V₆RhSi in Pm-3 | HSE06 | heat of formation -0.5 eV per atom
SnGe₃C₂ in P3m1, ε_biax = +0.8% in the (0001) plane | LDA | calculated band gap 0.0 eV
MgCd2HgSe4 in I-42m | PBEsol | average electron effective mass 0.07 m_0
GaAlBP₃ in C222₁ | LDA | average electron effective mass 0.35 m_0
La₂InGa in P4/mmm | PET-MAD-S 1.6 (machine-learned potential) | average volume per atom 29 Å^3/atom
delafossite PdCoO2 in R-3m | PET-OMat-S (machine-learned potential) | average volume per atom 11 Å^3/atom
Ag₂GeSe₂Te in Imm2 | optB88-vdW (remark: doubtful: it includes the strain energy of another functional's geometry) | heat of formation -0.1 eV per atom
ZrSi₂O₆ in P-31m | LDA | average electron effective mass 0.94 m_0